Computed values

| formula | system | method | remark | optical (vertical) transition level ε_opt(+1→0) with respect to the valence band maximum of amorphous In2O3 [eV] | relaxation energy after the vertical transition from charge +1 to 0 [eV] | mass-weighted distortion ΔQ (+1/0) [amu^½ Å] |
|---|---|---|---|---|---|---|
| interstitial O near the interface of amorphous HfO2 on amorphous In2O3 | 6.8 Å into the amorphous In2O3 from interface 1, bonded to 1 In + 2 O at charge +2, bonded to 4 In at charge -2 | HSE | one site in one model; a metastable level; the glass itself may hold the carrier; the defect moves or rebonds away from this site; this method missed its lab check; includes rebonding | 2.75 | 1.61 | 12.2 |